* Mn7SiO12 (I41/acd): HSEsol calculated E_gap 1.80 eV